Simulation summary

orthorhombic InGa3Sb2As2 (Amm2, no. 38) / PET-OMat-S (machine-learned potential) / shear modulus (VRH average): 28.00 GPa / Young's modulus (Voigt–Reuss–Hill average): 70.21 GPa / max. Γ phonon freq. (computed cell): 218.7 cm⁻¹ / ΔH_mix relative to InGa3Sb4 (Amm2) and InGa3As4 (Amm2): 22.77 meV per atom / Hill-averaged Poisson ratio: 0.254 / Vickers hardness (empirical model): 4.227 GPa
rhombohedral ordered GeTe0.25Se0.75 (R3m, no. 160) / r²SCAN (remark: doubtful: it relaxed to a cell whose proportions differ from the given one's by over 8%) / shear modulus (VRH average): 20.40 GPa / Young's modulus (Voigt–Reuss–Hill average): 50.79 GPa / elastic constant C11: 88.38 GPa / elastic constant C12: 26.51 GPa / elastic constant C13: 25.05 GPa / elastic constant C33: 26.77 GPa
LiMgOs2O6 (R32) / MACE-MPA-0 (machine-learned potential) / shear modulus (VRH average): 54.63 GPa / Young's modulus (Voigt–Reuss–Hill average): 148.0 GPa / max. Γ phonon freq. (computed cell): 640.9 cm⁻¹ / Hill-averaged Poisson ratio: 0.354 / polycrystalline longitudinal sound velocity: 5.464 km s⁻¹ / transverse elastic wave velocity in the polycrystal: 2.594 km s⁻¹
hexagonal Na2LiSb (P63mc, no. 186) / MACE-MPA-0+D3(BJ) (machine-learned potential) / shear modulus (VRH average): 13.14 GPa / Young's modulus (Voigt–Reuss–Hill average): 27.19 GPa / max. Γ phonon freq. (computed cell): 340.7 cm⁻¹ / ΔH_mix relative to Na3Sb (P63/mmc) and Li3Sb (P63/mmc): 61.77 meV per atom / Hill-averaged Poisson ratio: 0.035